Simulation summary

At the r²SCAN+rVV10 level, trigonal KYCdBr₆ in P3̄1c shows an enthalpy of formation of -1.73 eV/atom.
According to r2SCAN meta-GGA, cubic WCr₃ in Fm3̄m has a N(EF) with SOC of 0.17 per eV per atom and an E_coh (SOC) of 4.38 eV/atom.
According to r2SCAN meta-GGA, NbV5Sn2 in P-4m2 has an EFG Vzz (Nb) of 3.99 ×10²¹ V/m², an asymmetry parameter η of the Nb EFG tensor of 0.27, a Nb quadrupolar coupling magnitude of 30.9 MHz, a highest nuclear quadrupole resonance frequency of niobium of 5.12 MHz, an EFG Vzz (Sn) of -3.88 ×10²¹ V/m² and an asymmetry parameter η of the Sn EFG tensor of 0.15.
At the r²SCAN+rVV10 level, rhombohedral ThTcBr in R3̄m shows a smallest technetium–technetium separation d_min of 2.47 Å, a closest Th–Tc contact distance of 2.95 Å and a closest Th–Br contact distance of 3.13 Å.